Calculated properties

1. Ni2ScP2 (space group No. 164), neutral Ni vacancy, cell size N_atoms = 30: r2SCAN average outward relaxation of the first-neighbor shell around the defect -0.026 Å, displacement d_max of the most displaced host atom 0.093 Å
2. NbPd2 (space group Immm), (010) surface, 9.8 Å film: PBEsol E_vac − E_F 4.50 eV
3. Al7Ag2 (space group No. 162), (11-20) face, film thickness 7.6 Å: PBEsol calculated bandgap energy 0.00 eV
4. SiC2N4 (space group No. 224), W substituting for Si, site fraction 1/8: sX-LDA calculated energy gap between occupied and unoccupied states 1.976 eV, total magnetization of the cell 2 μB, largest local magnetic moment (spin contribution) 1.300 μB
5. ZrTe2 (zirconium(IV) telluride) (space group No. 12): HSE06 calculated bandgap energy 0.00 eV
6. Te2Se (space group No. 160): rVV10 atomic volume 32.1 Å³ per atom
7. Nb3Co (space group Pm-3n), neutral Co vacancy, 32-atom cell, Nb-rich: r2SCAN+SOC energy of formation 3.34 eV
8. Zn7Al (space group I4/mmm): PBEsol mean density of states in a window of roughly ±0.2 eV centred on E_F 0.296 states/eV per atom
9. Pb3O4 (space group Pbam), (100) surface, 17.0 Å film: HSE06 electron affinity 4.35 eV
10. Bi2MgO6 (space group No. 136), Pb substituting for Bi, doped with 25% lead: WC (remark: doubtful) total magnetization of the cell 0.000 μB, largest local magnetic moment (spin contribution) 0.000 μB
11. CrCu2Se4, 2D sheet: HISS E_vac − E_VBM 5.68 eV
12. PdPt14Ru (space group No. 123): HSE06 mean density of states in a window of roughly ±0.4 eV centred on E_F 1.105 states/eV per atom
13. Rh5Ge7 (space group No. 107), neutral Ge vacancy (site 3 of 3), cell size N_atoms = 36: PBEsol mean density of states in a window of roughly ±0.4 eV centred on E_F 0.445 states/eV per atom
14. BaHfAs2 (space group R-3m), (11-20) surface, 6.0 Å film: r2SCAN+SOC mean density of states in a window of roughly ±0.2 eV centred on E_F 0.526 states/eV per atom
15. NbHf2Te2 (space group No. 139), 2D sheet, layer count 3: LDA E_vac − E_F 4.09 eV
16. MoTiCN (space group No. 164), Sn substituting for Ti (next to 6 N), site fraction 1/8: HSE06 energy of substitution 6.43 eV
17. Ta3B4 (space group No. 71), O substituting for B (9-fold site), site fraction 1/20: PBEsol energy of substitution -0.16 eV
18. Zn2AuPdSr2 (space group No. 26): r2SCAN Au–neighbour distance averaged over the 4 closest atoms 2.772 Å
19. VZr2Te4 (space group No. 12), (001) face, film thickness 12.1 Å: r2SCAN E_surf 1.10 J/m2
20. perovskite gadolinium scandium oxide: HSE06 calculated bandgap energy 6.13 eV
21. YSc5InN7 (space group Cm), neutral Y-on-Sc antisite (site 3 of 5), 28-atom cell: HSE06 calculated maximum gap around the Fermi energy 1.616 eV, calculated energy gap between occupied and unoccupied states 1.616 eV
22. TiMgLi2O4 (space group No. 119): PBEsol (remark: doubtful) m_e* 0.74 m_0
23. CuAg2Co2 (space group No. 160), (11-20) face, film thickness 4.0 Å: r2SCAN mean density of states in a window of roughly ±0.2 eV centred on E_F 0.457 states/eV per atom, spin polarisation near the Fermi level -34.97 %, largest local magnetic moment (spin contribution) 2.088 μB
24. ZnBeGe2As4 (space group No. 82), (100) face, film thickness 13.8 Å: HSE06 average nearest-neighbour interatomic distance 2.338 Å, slab thickness between the outermost nuclei 14.11 Å, minimum distance between any two atoms 2.202 Å